{"formula": "Sr2Ca2Mn9O17", "sg": "C2", "xc": "PBE+U", "maximum site-projected spin moment [Bohr magnetons]": 4.440}